Simulation summary

formula & space group & case & functional & remark & result & lab value \\
\hline
Nb₂IrCo₅ & Amm2 & - & DFT-HSE06 & - & volume 12 Å³/atom & - \\
SrCd2TeO6 & R-3 & - & QSGW & - & calculated smallest direct gap 4.571 eV & - \\
MgRhZn & Imma & - & DFT-HSE06 & without LO-TO splitting & top optical phonon 321 cm-1 & - \\
InB₃P₄ & P-4m2 & - & DFT-PBEsol & - & bulk modulus 130 GPa & - \\
WRuIr₂ & I-4m2 & - & PET-OMat-S (machine-learned potential) & - & lowest optical phonon at the zone centre (negative if imaginary) 94.06 cm⁻¹ & - \\
CuGaSe2 & P-4m2 & - & DFT-r2SCAN & - & energy of formation -0.6 eV/atom & CuGaSe2 (I-42d): formation enthalpy -316.6 kJ/mol \\
Ba₂PtH₄ & I4/mmm & - & DFT-HSE06 & doubtful: two programs disagree under PBEsol & density 6.426 g/cm³; lattice constant c 14.59 Å & - \\
GaAl₃P₃Sb & Pmm2 & - & GFN1-xTB (tight binding) & - & lowest optical phonon at the zone centre (negative if imaginary) 29.23 cm⁻¹ & - \\
Al5N3O3 & Pmm2 & - & DFT-PBEsol & - & mean electronic relative permittivity 3.633; long-wavelength refractive index (mean over directions) 1.906 & - \\
Sr₂Ga₂Al₂TeS₇ & Cm & +1.2% [100] uniaxial strain & DFT-r2SCAN & - & lattice constant a 10.99 Å; lattice constant b 10.62 Å; lattice constant c 6.033 Å; density 3.401 g/cm³; mean distance to the nearest neighbour 2.411 Å; shortest distance from S to its first shell of neighbours 2.265 Å & - \\
Cu₂ZnSnSeTe₃ & Cm & - & DFT-HSE06 & - & energy of formation -0.4 eV/atom & - \\
Cr₄N & Cmmm & at a pressure of 5 GPa & DFT-PBEsol & - & lowest optical phonon at the zone centre (negative if imaginary) 64.88 cm⁻¹ & - \\
Ni₂Au & I4/mmm & - & HSE12 & doubtful: it relaxed to a cell whose proportions differ from the given one's by over 8% & volume 14 Å³/atom & - \\
Ca₂Ag₃AuIn₂ & P-4m2 & - & DFT-r2SCAN & - & density 8.059 g/cm³; mean distance to the nearest neighbour 3.013 Å; lattice constant a 4.940 Å; lattice constant c 7.010 Å; mean distance from Ag to its 8 nearest neighbours 3.031 Å; mean distance from Au to its 8 nearest neighbours 3.022 Å & - \\
Li₂BaCaSb₂ & P-3m1 & - & DFT-r2SCAN & - & volume 28 Å³/atom & - \\
ZnNiO₂ & Pmmm & - & rigid-ion Morse (force field) & - & volume 9 Å³/atom & - \\
KLaSn₂O₆ & Imm2 & - & TPSS & doubtful: it includes the strain energy of another functional's geometry & energy of formation -2.2 eV/atom & - \\
Y₃RuZn₂ & P4/mmm & - & optB88-vdW & - & volume 22 Å³/atom & - \\
LiAuH2 & R-3m & - & optB88-vdW & - & volume 11 Å³/atom & - \\
Rb2MgO2 & Ibam & - & SevenNet-0 (machine-learned potential) & - & shear modulus (Hill average) 8.69 GPa; Young's modulus (Hill average) 23.91 GPa; Poisson's ratio (Hill average) 0.376; longitudinal speed of sound in a polycrystal 3.398 km/s; transverse speed of sound in a polycrystal 1.514 km/s; elastic Debye temperature 187.7 K & - \\
ZrV₂S₄Se₂ & P-3m1 & - & rVV10 & - & density 4.252 g/cm³; mean distance to the nearest neighbour 2.487 Å; lattice constant a 3.507 Å; lattice constant c 17.57 Å; mean distance from the Zr site to its 6 nearest neighbours 2.550 Å & - \\
BAl₄As₄Sb & I-4m2 & - & DFT (LDA) & - & volume 21 Å³/atom & - \\
weberite-type La₃TaO₇ & Cmcm & -2% [010] uniaxial strain & r²SCAN0+SOC & - & calculated smallest direct gap 6.033 eV & unstrained La3TaO7 (orthorhombic weberite, Cmcm): band gap 4.6 eV \\
1T-TiTe₂ & P-3m1 & +1.5% axial strain along [1-100] at fixed cross-section & rVV10 & - & density of states within about 0.2 eV of the Fermi level 0.529 states/eV per atom; mean Fermi velocity 3.542 10⁵ m/s; energy relative to the unstrained cell 1.366 meV/atom; uniaxial stress, positive in tension 1.085 GPa & - \\
Zr₂AgAl & P4/mmm & - & DFT-r2SCAN & - & energy of formation -0.3 eV/atom & - \\
Ta2Si & I4/mcm & - & PET-OMAD-S (machine-learned potential) & - & volume 16 Å³/atom & - \\
HfSn2O6 & P-31m & - & vdW-DF3-opt1 & - & calculated band gap 2.8 eV & - \\
Mg₂La₂Ag₂SiGe₃ & C2 & - & SevenNet-0 (machine-learned potential) & - & volume 21 Å³/atom & - \\
wurtzite BN & - & -3% [11-20] uniaxial strain & GW (G₀W₀@PBEsol) & - & calculated band gap 6.5 eV & unstrained BN (phase not stated): band gap 6.4 eV (300 K, indirect) \\
AlGa₃P₂N₂ & I4/mmm & - & GAM & - & density of states within about 0.4 eV of the Fermi level 0.357 states/eV per atom & - \\
Pb5Se3Te2 & Immm & at 1 GPa & DFT-HSE06 & - & calculated band gap 0.7 eV & - \\
BaSnS₃ & C2/m & - & DFT-r2SCAN & - & lowest optical phonon at the zone centre (negative if imaginary) 44.72 cm⁻¹ & - \\